First-principles data

Q: What does MACE-MPA-0 (machine-learned potential) give for the scandium bismuth oxide ScBiO2 (R-3m) (remark: without LO-TO splitting)?
A: The highest Γ-point phonon frequency is 566 cm⁻¹.

Q: What does PET-OMat-S (machine-learned potential) give for HfNbO4 (C2/m) (remark: without LO-TO splitting)?
A: The highest Γ-point phonon frequency is 817 cm⁻¹.

Q: What does PET-OMAD-S+D3(BJ) (machine-learned potential) give for ZrS2Br2 (C2/m) (remark: without LO-TO splitting)?
A: The highest Γ-point phonon frequency is 543 cm⁻¹.

Task: estimate the rVV10 result for C32H26P2O4 (P-1) (remark: without LO-TO splitting).
Answer: highest Γ-point phonon frequency 3154 cm⁻¹

Q: What does EAM (force field) give for intermetallic CoNiAl2 (P4/mmm) (remark: without LO-TO splitting)?
A: The highest Γ-point phonon frequency is 292 cm⁻¹.

Q: What does MACE-MPA-0 (machine-learned potential) give for the titanium niobium nitride Ti4NbN5 (I4/mmm) (remark: without LO-TO splitting)?
A: The highest Γ-point phonon frequency is 536 cm⁻¹.

Q: What does PET-OMat-S (machine-learned potential) give for the potassium plutonium chloride K2PuCl6 (C2/m) (remark: without LO-TO splitting)?
A: The highest Γ-point phonon frequency is 281 cm⁻¹.

Task: estimate the MACE-MPA-0 (machine-learned potential) result for the vanadium tungsten manganese germanide VWMnGe (F-43m) (remark: not the ground state; without LO-TO splitting).
Answer: highest Γ-point phonon frequency 203 cm⁻¹

Q: What does SevenNet-l3i5 (machine-learned potential) give for Hf7Ni6 (R-3m) (remark: without LO-TO splitting)?
A: The highest Γ-point phonon frequency is 250 cm⁻¹.

Q: What does r2SCAN give for Mn4P2O9 (Pnma) (remark: without LO-TO splitting)?
A: The highest Γ-point phonon frequency is 1157 cm⁻¹.

Task: estimate the r2SCAN result for Ga3SbAs2 (I-4m2) (remark: without LO-TO splitting).
Answer: highest Γ-point phonon frequency 256 cm⁻¹

Q: What does PBEsol give for intermetallic MgHfZn (P4/nmm) (remark: without LO-TO splitting)?
A: The highest Γ-point phonon frequency is 258 cm⁻¹.

Task: estimate the PET-MAD-S 1.6 (machine-learned potential) result for the zirconium vanadium antimonide ZrVSb (I4/mmm) (remark: without LO-TO splitting).
Answer: highest Γ-point phonon frequency 263 cm⁻¹

Q: What does GFN1-xTB (tight binding) give for a sheet of TiSSe (+2% uniaxial strain in its plane, at right angles to a shortest lattice vector) (remark: without LO-TO splitting)?
A: The highest Γ-point phonon frequency is 302 cm⁻¹.

Q: What does LDA give for intermetallic TiAu (Pm-3m) (on the lattice of WAu) (remark: doubtful; without LO-TO splitting)?
A: The highest Γ-point phonon frequency is 154 cm⁻¹.

Task: estimate the r2SCAN+D3(BJ) result for C20H8N2S4 (P21) (at 6 GPa) (remark: without LO-TO splitting).
Answer: highest Γ-point phonon frequency 3315 cm⁻¹

Q: What does SevenNet-l3i5 (machine-learned potential) give for Co2Cu2Ni3 (Cm) (remark: without LO-TO splitting)?
A: The highest Γ-point phonon frequency is 282 cm⁻¹.

Q: What does rVV10 give for C4H4I2ZnN2 (Imma) (remark: without LO-TO splitting)?
A: The highest Γ-point phonon frequency is 3133 cm⁻¹.

Q: What does PBEsol+D3(BJ) give for the lithium mercury thallium sulfide LiHg2TlS4 (I-42m) (remark: without LO-TO splitting)?
A: The highest Γ-point phonon frequency is 429 cm⁻¹.

Task: estimate the rigid-ion Morse (force field) result for BaLi2GeO4 (I-42m) (remark: without LO-TO splitting).
Answer: highest Γ-point phonon frequency 817 cm⁻¹

Task: estimate the SG4 result for intermetallic NbRuCu (I4mm) (remark: without LO-TO splitting).
Answer: highest Γ-point phonon frequency 242 cm⁻¹

Q: What does HSE06+D3 give for bromoform (CHBr3) (P63) (at 3 GPa) (remark: without LO-TO splitting)?
A: The highest Γ-point phonon frequency is 3177 cm⁻¹.

Task: estimate the MACE-MPA-0 (machine-learned potential) result for Cs2Ba2PAs (P4mm) (remark: without LO-TO splitting).
Answer: highest Γ-point phonon frequency 192 cm⁻¹

In experiments on unstrained BeO (bromellite, P63mc), the highest zone-centre phonon is 1097 cm⁻¹ (Raman).
Task: estimate the r2SCAN result for β-BeO (+1% biaxial strain in the (001) plane) (remark: without LO-TO splitting).
Answer: highest Γ-point phonon frequency 983 cm⁻¹